Computed values

compound	case	theory	remark	result
WF6/amorphous SiO2 adsorption system, dried surface with strained, exposed silicon and 1.4 free OH per nm²	coverage 0.69 per nm², intact	ωB97M-V//r2SCAN+rVV10	the same calculation in r2SCAN+rVV10 missed its lab check; one small patch, and a learned potential made the glass; the surface is metastable, as it has a lower form; at best metastable, as a reacted form is lower in r2SCAN+rVV10	adsorbate binding energy Eb (more negative = stronger binding) -0.51 eV
WCl6(ads) on a-Al2O3, OH site density 7.2 /nm²	coverage 0.90 per nm², intact	ωB97M-V//r2SCAN+rVV10	not checked against measurements; one small patch, and a learned potential made the glass; the surface is metastable, as it has a lower form; a bond of the surface opens	adsorbate binding energy Eb (more negative = stronger binding) -0.84 eV
adsorbed MoO2Cl2 on unpassivated Si(100) with a p(2×2) buckled-dimer reconstruction	coverage 0.85 per nm², intact	rev-vdW-DF2//r2SCAN+rVV10	the same calculation in r2SCAN+rVV10 missed its lab check; at best metastable, as a reacted form is lower in r2SCAN+rVV10	adsorbate binding energy Eb (more negative = stronger binding) -2.22 eV
Mo(PhEt)2 adsorbed on Mo(110) precovered with 4.6 O per nm²	1.75 nm² cell, PhEt: ethylbenzene	RPBE//rev-vdW-DF2	the same calculation in rev-vdW-DF2 missed its lab check on clean surfaces	adsorption energy ΔE_ads (exothermic negative) 0.66 eV; change in E_ads with respect to the pristine surface (positive = less strongly bound) 0.45 eV